Computed values

Q: What does MACE-MPA-0+D3(BJ) (machine-learned potential) give for InScGe2O7 in C2, no. 5 (remark: without LO-TO splitting)?
A: The highest-frequency Γ mode without LO–TO splitting is 913 cm⁻¹.

Task: estimate the AM05 result for CsNaLiTaS4 in I-4, no. 82 (at 2 GPa).
Answer: theoretical minimum direct energy gap 2.604 eV

Task: estimate the DFT-LDA result for SnW2Se6 in C2/m.
Answer: theoretical energy band gap 0.00 eV

Q: What does HSE give for ZrZnGa2 in P4/mmm?
A: The atomic volume is 16.7 Å^3/atom.

Q: What does HSE give for LiCaCoH6 in F-43m, no. 216 (+2% biaxial strain in the (110) plane)?
A: The theoretical energy band gap is 4.47 eV.

Task: estimate the r²SCAN result for Ti3SiC in Pm-3m, no. 221 (on the lattice of Ti3GaC).
Answer: softest optical mode frequency at q = 0 (negative if unstable) 90.42 cm⁻¹

Q: What does HSE give for BeCdSn2As4 in I-4, no. 82?
A: The theoretical energy band gap is 0.80 eV.

Task: estimate the rVV10 result for Hf3SSe5 in P3m1.
Answer: electron band mass 0.49 m_e